{"formula": "Si–O bond cleavage in the zirconium silicate cluster model SiF3–OZr(OH)3 by F⁻ in aqueous solution", "case": "3 extra explicit H2O, [etchant] = 1 M, associative pathway", "xc": "ωB97M-V/C-PCM//B3LYP-D4", "remark": "this method missed its lab check; includes the metal's uptake of water; the metal may hold too few waters; forms with a further bridge, which can be much lower, were left out", "free energy of adduct intermediate IM3 with respect to the isolated reactants at 25 °C [kJ/mol]": -89.9, "G(TS4) − G(separated reactants) for Si-O cleavage at 25 °C [kJ/mol]": -52.7, "relative free energy of the product complex (PC) at 25 °C, with the sum of the isolated reactants set to zero [kJ/mol]": -68.3}
{"formula": "aqueous cleavage of the Ge-N bond of Ge(OH)3-NHGeH3 (a cluster model of germanium oxynitride) by H2O2 (keeping its O-O bond)", "case": "3 extra explicit H2O, [etchant] = 1 M, associative pathway", "xc": "ωB97M-V/C-PCM//B3LYP-D4", "remark": "this method missed its lab check", "free energy of adduct intermediate IM3 with respect to the isolated reactants at 25 °C [kJ/mol]": -6.3, "G(TS4) − G(separated reactants) for Ge-N cleavage at 25 °C [kJ/mol]": 29.7, "relative free energy of the product complex (PC) at 25 °C, with the sum of the isolated reactants set to zero [kJ/mol]": 4.8}
{"formula": "Si(OSiH3)F2–OSiH3 + H2O (aqueous Si–O cleavage, SiO2 cluster model)", "case": "model with 4 extra explicit waters, reacting associatively in pure water", "xc": "ωB97M-V/C-PCM//B3LYP-D4", "remark": "this method missed its lab check", "free energy of adduct intermediate IM3 with respect to the isolated reactants at 25 °C [kJ/mol]": 50.5, "G(TS4) − G(separated reactants) for Si-O cleavage at 25 °C [kJ/mol]": 49.3, "relative free energy of the product complex (PC) at 25 °C, with the sum of the isolated reactants set to zero [kJ/mol]": 37.9}
{"formula": "the aqueous cleavage of the Si-N bond of SiF3-N(SiH3)2 (a cluster model of silicon nitride) by water", "case": "2 further explicit waters, in pure water, associative path", "xc": "DLPNO-CCSD(T)/CBS//B3LYP-D4 plus ωB97M-V/SMD solvation", "remark": "this method missed its lab check", "free energy of adduct intermediate IM3 with respect to the isolated reactants at 25 °C [kJ/mol]": 29.8, "ΔG(TS4) vs. separated reactants (2 H transfers, 25 °C) [kJ/mol]": 55.3, "Gibbs free energy change from the separated reactants to the fourth intermediate (an adduct) at 25 °C [kJ/mol]": 16.1, "Gibbs free energy of the fifth transition state (Si–N bond cleavage) relative to the separated reactants at 25 °C [kJ/mol]": 19.8, "relative free energy of the product complex (PC) at 25 °C, with the sum of the isolated reactants set to zero [kJ/mol]": -7.8}
{"formula": "aqueous cleavage of the Si-O bond of Si(NH2)(OH)2-OSiH3 (a cluster model of silicon oxynitride) by HO2⁻ (keeping its O-O bond)", "case": "3 extra explicit H2O, [etchant] = 1 M, associative pathway", "xc": "LC-ωPBE-D3(BJ)/SMD//B3LYP-D4", "remark": "this method missed its lab check", "free energy of adduct intermediate IM3 with respect to the isolated reactants at 25 °C [kJ/mol]": 0.1, "G(TS4) − G(separated reactants) for Si-O cleavage at 25 °C [kJ/mol]": 37.8, "relative free energy of the product complex (PC) at 25 °C, with the sum of the isolated reactants set to zero [kJ/mol]": -21.9}
{"formula": "cleavage of the Si–N bond in the silicon nitride model cluster Si(NHSiH3)2(NH2)-NHSiH3 by aqueous HF2⁻ in the presence of NH4⁺", "case": "3 more waters included explicitly, 1 mol dm⁻³ etchant with its components already associated, proceeds associatively", "xc": "r²SCAN-D4/SMD//B3LYP-D4", "remark": "this method missed its lab check", "free energy of adduct intermediate IM3 with respect to the isolated reactants at 25 °C [kJ/mol]": -9.2, "G(TS4) − G(separated reactants) for Si-N cleavage at 25 °C [kJ/mol]": 3.0, "relative free energy of the product complex (PC) at 25 °C, with the sum of the isolated reactants set to zero [kJ/mol]": -51.1}